Computed values

Within r2SCAN+rVV10 shifted to the HSE06 gap, OsTl2Br4Cl2 [C2/m, No. 12] is found to have a n(0) of 2.34, an optical dielectric constant of 5.49, a refractive index at 589 nm of 2.54, a double refraction at long wavelengths of 0.078, a birefringence at a wavelength of 589 nm of 0.066 and an absorption threshold for vertical transitions at α = 1 μm⁻¹ of 1.41 eV.